First-principles data

crystal  case  functional  remark  In 1s BE shift (initial state only) vs. mean In BE of the defect-free film [eV]  initial-state In 1s core-level binding energy shift relative to the same atom in the defect-free structure [eV]
amorphous phase of InGaZnO4 (270 K/ps quench)  In atom (bonded to 6 O; 3.49 Å from the defect) at an O vacancy holding two H (charge +2; as one H on metal and a hydroxyl; the missing O was bonded to 3 Zn; nearest metals Zn at 1.8 Å, Zn at 2.2 Å, Zn at 2.5 Å, Zn at 3.2 Å and In at 3.7 Å)  DFT (r2SCAN)  not checked against measurements; a learned potential made the glass; without the cell's charged background, about 0.2 eV higher per unit of positive charge; with the core hole its sign may differ  -0.02  0.17